Within r2SCAN with semicore states, an O atom (bonded to 1 In, 2 Ga and 1 Zn at 1.90 to 2.32 Å) in amorphous InGaZnO4 (a-InGaZnO4) (pristine structure from quench run 4) (remark: such values missed their lab check; a learned potential made the glass) is found to have a ¹⁷O quadrupole coupling constant (C_Q) of 2.99 MHz.

Within HSE06 on r2SCAN geometries, an O atom (bonded to 1 In and 2 Ga; 1.80 Å from the defect) at interstitial H (charge +1; as a hydroxyl; nearest metals In at 2.6 Å, Ga at 2.6 Å, In at 2.6 Å, Ga at 2.6 Å and In at 2.9 Å) in In-Ga-Zn oxide (amorphous, 2:1:1 metal atomic ratio) (remark: such values missed their lab check; a learned potential made the glass; includes a lasting rearrangement of the glass) is found to have a ¹⁷O quadrupole coupling constant (C_Q) of 4.60 MHz.

Within r2SCAN, an O atom (bonded to 2 In and 1 Ga; 2.88 Å from the defect) at an O vacancy holding one H (charge +1; as H on metal; the missing O was bonded to 2 In and 2 Ga; nearest metals Ga at 1.8 Å, Ga at 2.0 Å, In at 2.3 Å, In at 2.4 Å and Ga at 3.4 Å) in In-Ga-Zn oxide (amorphous, 4:1:1 metal atomic ratio) (remark: such values missed their lab check; a learned potential made the glass) is found to have a ¹⁷O quadrupole coupling constant (C_Q) of 3.73 MHz and a η (EFG) of 0.61.

An O atom (bonded to 2 Ga and 1 Zn; 2.83 Å from the defect) at an O vacancy (charge +2; the missing O was bonded to 1 In, 2 Ga and 1 Zn; nearest metals Ga at 2.4 Å, Zn at 2.5 Å, In at 2.5 Å, Ga at 2.8 Å and Ga at 3.6 Å) in In-Ga-Zn oxide (amorphous, 1:2:1 metal atomic ratio) was studied in LAK on r2SCAN geometries (remark: such values missed their lab check; a learned potential made the glass), where its ¹⁷O quadrupole coupling constant (C_Q) equals 5.11 MHz.

Within LAK on r2SCAN geometries, an O atom (bonded to 1 In and 3 Zn; 2.98 Å from the defect) at interstitial H (charge -1; as a hydroxyl; nearest metals In at 2.4 Å, Zn at 2.5 Å, Zn at 2.6 Å, Zn at 2.8 Å and Zn at 2.9 Å) in amorphous indium-zinc oxide (1:3 In:Zn) (remark: such values missed their lab check; a learned potential made the glass; it may ionize in a larger cell; metals trap two of the electrons, and in HSE06 such forms are almost never as stable as charge +1; includes a lasting rearrangement of the glass) is found to have a ¹⁷O quadrupole coupling constant (C_Q) of 2.97 MHz.

An O atom (bonded to 3 In at 2.08 to 2.14 Å) in amorphous In-Ga-Zn oxide (In:Ga:Zn = 2:3:1) (defect-free, quenched sample 1) was studied in HSE06 on r2SCAN geometries (remark: such values missed their lab check; a learned potential made the glass), where its ¹⁷O quadrupole coupling constant (C_Q) equals 3.42 MHz.

An O atom (bonded to 1 In, 2 Ga and 1 Zn; 3.94 Å from the defect) at interstitial H (charge +1; as a hydroxyl; nearest metals In at 2.7 Å, Ga at 2.7 Å, In at 2.8 Å, In at 2.8 Å and Ga at 3.2 Å) in In-Ga-Zn oxide (amorphous, 4:2:3 metal atomic ratio) was studied in r2SCAN (remark: such values missed their lab check; a learned potential made the glass), where its ¹⁷O quadrupole coupling constant (C_Q) equals 3.28 MHz and its η (EFG) equals 0.74.

An O atom (bonded to 2 Ga and 1 Zn; 3.60 Å from the defect) at interstitial H (charge +1; as a hydroxyl; nearest metals Ga at 2.4 Å, Ga at 2.4 Å, Ga at 2.9 Å, Ga at 3.1 Å and Ga at 3.7 Å) in amorphous gallium-zinc oxide (1:1 Ga:Zn) was studied in LAK on r2SCAN geometries (remark: such values missed their lab check; a learned potential made the glass), where its ¹⁷O quadrupole coupling constant (C_Q) equals 6.18 MHz.

Within r2SCAN, an O atom (bonded to 2 In and 1 Ga; 2.82 Å from the defect) at an O vacancy (charge 0; the missing O was bonded to 3 In; nearest metals In at 1.7 Å, In at 1.8 Å, In at 2.2 Å, In at 3.2 Å and Ga at 3.6 Å) in amorphous In-Ga-Zn oxide (In:Ga:Zn = 3:1:1) (remark: such values missed their lab check; a learned potential made the glass) is found to have a ¹⁷O quadrupole coupling constant (C_Q) of 3.90 MHz and a η (EFG) of 0.74.

An O atom (bonded to 2 In and 1 Zn; to 3 In and 1 Zn without the defect; 2.17 Å from the defect) at an O vacancy (charge +2; the missing O was bonded to 3 In and 1 Zn; nearest metals Zn at 2.1 Å, In at 2.4 Å, In at 2.6 Å, In at 2.7 Å and Zn at 2.8 Å) in amorphous indium-zinc oxide (1:1 In:Zn) was studied in r2SCAN (remark: such values missed their lab check; a learned potential made the glass), where its ¹⁷O quadrupole coupling constant (C_Q) equals 5.51 MHz and its η (EFG) equals 0.58.

Within r2SCAN, an O atom (bonded to 2 Ga and 2 Zn; 2.81 Å from the defect) at interstitial H (charge -1; as H on metal; nearest metals Ga at 1.6 Å, Zn at 1.9 Å, Zn at 2.6 Å, Ga at 2.7 Å and Ga at 3.1 Å) in In-Ga-Zn oxide (amorphous, 1:3:6 metal atomic ratio) (remark: such values missed their lab check; a learned potential made the glass; usually not the lowest form at this charge) is found to have a ¹⁷O quadrupole coupling constant (C_Q) of 1.35 MHz and a η (EFG) of 0.53.

Within r2SCAN, an O atom (bonded to 1 In, 1 Ga and 2 Zn; 3.70 Å from the defect) at interstitial H (charge +1; as a hydroxyl; nearest metals Ga at 2.4 Å, Zn at 2.6 Å, Zn at 2.8 Å, Ga at 2.8 Å and In at 3.0 Å) in amorphous In-Ga-Zn oxide (In:Ga:Zn = 1:1:2) (remark: such values missed their lab check; a learned potential made the glass) is found to have a ¹⁷O quadrupole coupling constant (C_Q) of 4.26 MHz and a η (EFG) of 0.36.

Within r2SCAN, an O atom (bonded to 3 Ga; 3.30 Å from the defect) at an O vacancy holding two H (charge +2; as one H on metal and a hydroxyl; the missing O was bonded to 3 Ga; nearest metals Ga at 1.6 Å, Ga at 2.0 Å, Ga at 2.3 Å, Zn at 3.1 Å and Ga at 3.2 Å) in amorphous gallium-zinc oxide (2:1 Ga:Zn) (remark: such values missed their lab check; a learned potential made the glass) is found to have a ¹⁷O quadrupole coupling constant (C_Q) of 4.50 MHz and a η (EFG) of 0.74.

Within LAK on r2SCAN geometries, an O atom (bonded to 1 In, 1 Ga and 1 Zn at 1.86 to 2.14 Å) in In-Ga-Zn oxide (amorphous, 2:2:1 metal atomic ratio) (pristine structure from quench run 2) (remark: such values missed their lab check; a learned potential made the glass) is found to have a ¹⁷O quadrupole coupling constant (C_Q) of 4.30 MHz.

Within LAK on r2SCAN geometries, an O atom (bonded to 4 Zn; 3.81 Å from the defect) at interstitial H (charge +1; as a hydroxyl; nearest metals Zn at 2.3 Å, Zn at 2.4 Å, Zn at 2.4 Å, In at 2.5 Å and Zn at 2.6 Å) in In-Ga-Zn oxide (amorphous, 1:1:4 metal atomic ratio) (remark: such values missed their lab check; a learned potential made the glass; includes a lasting rearrangement of the glass) is found to have a ¹⁷O quadrupole coupling constant (C_Q) of -2.28 MHz.

Within r2SCAN, an O atom (bonded to 1 In, 2 Ga and 1 Zn; 2.84 Å from the defect) at an O vacancy holding one H (charge -1; as H on metal; the missing O was bonded to 1 Ga and 2 Zn; nearest metals Zn at 2.0 Å, Zn at 2.0 Å, Ga at 2.1 Å, In at 2.6 Å and Ga at 3.3 Å) in In-Ga-Zn oxide (amorphous, 5:1:3 metal atomic ratio) (remark: such values missed their lab check; a learned potential made the glass; metals trap two of the electrons, and in HSE06 such forms are almost never as stable as charge +1) is found to have a ¹⁷O quadrupole coupling constant (C_Q) of 3.24 MHz and a η (EFG) of 0.87.

Within LAK on r2SCAN geometries, an O atom (bonded to 3 In and 1 Zn at 2.05 to 2.44 Å) in In-Ga-Zn oxide (amorphous, 5:1:6 metal atomic ratio) (pristine structure from quench run 2) (remark: such values missed their lab check; a learned potential made the glass) is found to have a ¹⁷O quadrupole coupling constant (C_Q) of -2.56 MHz.

Within r2SCAN, an O atom (bonded to 2 In and 1 Zn at 1.93 to 2.09 Å) in In-Ga-Zn oxide (amorphous, 3:1:2 metal atomic ratio) (pristine structure from quench run 2) (remark: such values missed their lab check; a learned potential made the glass) is found to have a ¹⁷O quadrupole coupling constant (C_Q) of 5.15 MHz and a η (EFG) of 0.23.

An O atom (bonded to 3 In and 1 Ga; to 2 In and 1 Ga without the defect; 2.83 Å from the defect) at an O vacancy holding one H (charge -1; as H on metal; the missing O was bonded to 2 In and 1 Ga; nearest metals Ga at 2.0 Å, In at 2.7 Å, In at 3.0 Å, In at 3.1 Å and In at 3.4 Å) in In-Ga-Zn oxide (amorphous, 10:1:1 metal atomic ratio) was studied in HSE06 on r2SCAN geometries (remark: such values missed their lab check; a learned potential made the glass; it may ionize in a larger cell; metals trap two of the electrons, and in HSE06 such forms are almost never as stable as charge +1; includes a lasting rearrangement of the glass), where its ¹⁷O quadrupole coupling constant (C_Q) equals 2.60 MHz.

Within r2SCAN, an O atom (bonded to 1 In and 2 Ga; 2.72 Å from the defect) at interstitial H (charge -1; as H on metal; nearest metals Ga at 1.5 Å, Ga at 3.0 Å, In at 3.0 Å, Ga at 3.1 Å and Ga at 3.2 Å) in amorphous In-Ga oxide (In:Ga = 3:1) (remark: such values missed their lab check; a learned potential made the glass; usually not the lowest form at this charge) is found to have a ¹⁷O quadrupole coupling constant (C_Q) of 4.30 MHz and a η (EFG) of 0.69.

An O atom (bonded to 4 In; to 3 In without the defect; 2.35 Å from the defect) at interstitial H (charge -1; as H on metal; nearest metals In at 1.9 Å, In at 1.9 Å, In at 2.1 Å, In at 3.0 Å and In at 3.2 Å) in amorphous indium-zinc oxide (5:1 In:Zn) was studied in LAK on r2SCAN geometries (remark: such values missed their lab check; a learned potential made the glass; usually not the lowest form at this charge), where its ¹⁷O quadrupole coupling constant (C_Q) equals 0.91 MHz.